According to r2SCAN+rVV10, a free-standing ZrO2 slab (parent phase: polar orthorhombic Pca21, orientation: (001), cation layers: 4) (spontaneous polarization along c, positive termination gains 1 F⁻ and negative termination has 1 O swapped for F, both per 27 Å²) (remark: not checked against measurements) has a mean cation–anion bond length in cation layer 1 (numbered from the positively polarized face) of 2.075 Å, a mean cation–anion bond length in cation layer 2 (numbered from the positively polarized face) of 2.157 Å, a mean cation–anion bond length in cation layer 3 (numbered from the positively polarized face) of 2.148 Å and a mean cation–anion bond length in cation layer 4 (numbered from the positively polarized face) of 2.101 Å. At the RPBE level, Ta_4 cluster adsorbed on Co(0001) (most favorable adsorption geometry found, cluster unreacted with the surface) (remark: the same calculation in r2SCAN+rVV10 missed its lab check) shows a binding energy per atom relative to isolated adatoms (positive = bound) of 0.31 eV, an E_(N−1) + E_1 − E_N (adsorbed clusters and isolated adatom) of 0.58 eV, a per-atom energy with the bulk metal as zero of 1.16 eV, a per-atom atomisation energy of the adsorbed cluster into gas-phase atoms, leaving the clean slab of 6.32 eV and an E_2 + E_2 − E_N (adsorbed clusters, N the total number of atoms) of 1.23 eV. According to r2SCAN ΔSCF, an O atom (bonded to 2 Zr at 2.03 to 2.09 Å and 1 Hf at 2.05 Å; 3.8 Å into the orthorhombic Hf0.5Zr0.5O2 from the electrode's outer plane that the polarization points away from) in a stack of TiN(111)/o-Hf0.5Zr0.5O2/TiN(111) capacitor with 5.6 excess O atoms/nm² (remark: atoms' shifts narrowly missed their lab check; one small model of the interface; the oxide has a head-to-head domain wall; the shift's zero is unsure by a few tenths of an eV) has an O 1s CLS (ref. mean BE in o-Hf0.5Zr0.5O2, 3–5.5 Å away from the metal) of -0.51 eV. According to ωB97M-V//ωB97X-D3(BJ), the gas-phase dissociation SF4Cl⁻ → SF4 + Cl⁻ (remark: not checked against measurements) has an E_diss at 0 K of 0.96 eV. According to r2SCAN, a Zn atom (bonded to 4 O; 3.51 Å from the defect) at interstitial H (charge -1; as a hydroxyl; nearest metals Ga at 2.3 Å, Zn at 2.4 Å, Zn at 2.5 Å, Zn at 2.5 Å and In at 3.1 Å) in In-Ga-Zn oxide (amorphous, 1:1:2 metal atomic ratio) (remark: such values missed their lab check; a learned potential made the glass; it may ionize in a larger cell; metals trap two of the electrons, and in HSE06 such forms are almost never as stable as charge +1) has an electric quadrupole interaction constant C_Q(⁶⁷Zn) of 14.6 MHz and an asymmetry parameter η of the electric field gradient tensor of 0.71. According to r2SCAN on r2SCAN+rVV10 geometries, a surface W atom (bonded to 10 W, and to N, C and Si of the adsorbate; 0.1 Å above the adsorbate-free surface's top heavy atom) beside reacted SiH(NMe2)3 (split into C6H18N3Si (on W) and H (on W)) on pristine W(110) (coverage 0.88 × 10¹⁴ cm⁻²) (remark: other products may be lower) has a W Bader charge (ground state) of 0.34 e and an atoms-in-molecules (AIM) charge on W with the core vacancy present and its charge counted of -0.27 e. At the PBEsol on r2SCAN geometries level, an Li atom dissolved interstitially in amorphous SiBCN with 8% H content (Fermi energy at midgap) (remark: not checked against measurements; the glass is a bond-switching model; the guest binds to a flaw of the glass in some cells) shows a ground-state charge state of 1 e. According to HSE06-D3(BJ)//r2SCAN+rVV10, the ligand transfer F* + SiHCl(CH3)2 → Cl* + SiHF(CH3)2, which hands Cl to a top Sn atom (originally bonded to 6 F) on SnF4(001) (1.65 nm² cell) (remark: r2SCAN+rVV10 missed its lab check on barriers; a higher saddle may lie on the way) has a ΔE‡ relative to the adsorbed state of 0.69 eV, an E_TS − E_separated reactants of 0.41 eV and a reverse reaction barrier with the products still adsorbed of 1.61 eV. According to RPBE//r2SCAN+rVV10, the reaction OH(surface) + 1/2 Cl2(g) → Cl(surface) + 1/2 O2(g) + 1/2 H2(g) on rearranged hydroxylated hexagonal La2O3(0001) surface with OH groups, after substitution of Cl for 10.0 OH per nm² (1.20 nm² slab cell) (remark: not checked against measurements; a rebuilt layer, which a real surface needn't reach) has a cumulative average reaction energy up to this coverage, starting from zero of 0.66 eV. According to r2SCAN, one F atom replacing one O atom in amorphous In-Ga-Zn oxide (In:Ga:Zn atomic ratio 4:1:1) (O site originally coordinated by Ga (1.98 Å) and three In (2.11, 2.23, 2.43 Å), E_F at the CBM, referenced to ½F2 and ½O2) (remark: a learned potential made the glass; not checked against measurements; one site in one model) has an E_form, charge state +1 of -1.48 eV. According to ωB97M-V//ωB97X-D3(BJ), the gas-phase dissociation MoO2Cl(OiPr) → MoO2(OiPr) + Cl (remark: not checked against measurements) has a ΔE_diss(0 K) of 4.22 eV. At the r2SCAN on r2SCAN+rVV10 geometries level, an O atom (in CHO2; bonded to C; accepting 3 H bonds from O) of reacted HCOOH (split into CHO2 (on Hf) and H (on O)) on hydroxyl-terminated monoclinic HfO2 (-111) (terminal OH: 2.3 nm⁻², bridging OH: 2.3 nm⁻², H2O: 2.3 nm⁻²) (coverage 0.76 × 10¹⁴ cm⁻²) (remark: other products may be lower) shows an O Bader charge (ground state) of -1.25 e, an atoms-in-molecules (AIM) charge on O with the core vacancy present and its charge counted of -0.71 e and a core-hole-induced increase in the adsorbate's Bader electron count (overestimates CT) of 0.19.